Cr2V3W3 [Immm], (0 1 0) surface plane, 8.5-Å-thick slab | HSE06 (remark: doubtful) | electronic DOS in a window of about ±0.2 eV centered on the Fermi energy: 0.529 states/eV per atom
BaCaZnIn [F-43m], (110) surface, 13.9 Å film | PBEsol+D3 | calculated band gap Eg: 0.0 eV
AgLi3O4 [Pmmm] | PBEsol | electronic DOS in a window of about ±0.4 eV centered on the Fermi energy: 0.216 states/eV per atom | maximum zone-centre vibrational frequency of the computational cell: 827.6 cm-1
BCoFe [Ima2] | MS-PBEl (remark: doubtful: it includes the strain energy of another functional's geometry) | mixing energy relative to Fe2B and Co2B in the I4/mcm structure: -14.64 meV atom⁻¹
Al3AsInPSb2 [Amm2] | r²SCAN | hole effective mass (harmonic mean over directions): 0.215 m_0 | Hill-averaged shear modulus GH: 34.94 GPa | E_Hill: 88.39 GPa | mixing energy relative to Al4PAsSb2 and In4PAsSb2 in the Amm2 structure: 20.22 meV atom⁻¹ | polycrystalline Poisson's ratio ν (Hill average): 0.265 | hardness (Vickers, empirical estimate): 5.275 GPa
NiAu2 [C2/m] | HSE06 | net magnetization: 0.3 μB/atom
CrN2W [Cm], Mo_W center, on 1 of 8 sublattice sites | HSE06 (remark: doubtful: it includes the strain energy of another functional's geometry) | ΔE_sub: -0.2 eV
GaAl2BAs4 [R3m], Sn substituting for Ga, 1 in 4 | mBEEF (remark: doubtful) | ΔE_sub: 2.0 eV
Se6Sn3Te2Zr [P1] | r2SCAN+D3(BJ) (remark: doubtful: the cells may differ in a second way, such as a distortion that only some of them made, so their differences needn't come from the stated change) | electronic DOS in a window of about ±0.4 eV centered on the Fermi energy: 0.358 states/eV per atom
CoFeTe4 [P2/m], ultrathin sheet, N = 2 layers | HSE12 (remark: doubtful: this k-mesh is coarse for a metal) | workfunction: 5.1 eV
Cl4Cs2O2Pu [C2/m] | HLE17 | largest local spin magnetic moment μ_spin: 2.686 μB
Ti6PtTe2 [P-62m] | r²SCAN | calculated band gap Eg: 0.0 eV
RuIrO4 [I41md], (110) surface, 8.9 Å film | r²SCAN | ⟨dNN⟩: 1.924 Å | separation of the film's two opposite outermost atomic planes: 8.620 Å | shortest interatomic contact: 1.891 Å
Mo3Nb2W [Cmmm] | r2SCAN+SOC | calculated band gap Eg: 0.0 eV
Pt8Rh [I4/mmm] | HISS | V/N: 15 Å³ per atom
ClCuH3O3Zn [P21/m], V_H^0 center (site 1 of 2), relative to the pure elements, supercell of 36 atoms | PBEsol | formation energy: 1.7 eV
Nb4O9Sr2Ta [P4/mmm] | r²SCAN | lattice parameter along the a axis: 4.147 Å | lattice parameter c: 12.05 Å
Cu5Pt4 [I4/mmm], (1 0 0) surface plane, 15.8-Å-thick slab | r²SCAN | ⟨dNN⟩: 2.546 Å | separation of the film's two opposite outermost atomic planes: 14.47 Å | shortest interatomic contact: 2.466 Å
NiPt [C2/m], Co_Ni center (next to 4 Ni and 8 Pt), on 1 of 16 sublattice sites | HSE06 (remark: doubtful: it includes the strain energy of another functional's geometry) | ΔE_sub: -1.2 eV
Se4SnV [C2/m] | r²SCAN | net magnetization: 0.2 μB/atom
AsClSe [C2/m], ultrathin sheet, N = 2 layers | rVV10 | ionization potential: 6.1 eV
CaMgSb2, (100) film, about 9 Å thick ({100} on the underlying tetragonal axes), with Cd for the outermost Mg | r²SCAN | E_vac − E_CBM: 3.9 eV
CsBaIrH6 [F-43m], (110) surface, 5.8 Å film | HSE06 | E_vac − E_CBM: 1.0 eV
MgMo2Si2 [P4/mbm], (1 0 0) surface plane, 9.9-Å-thick slab | PBEsol | electronic DOS in a window of about ±0.2 eV centered on the Fermi energy: 0.785 states/eV per atom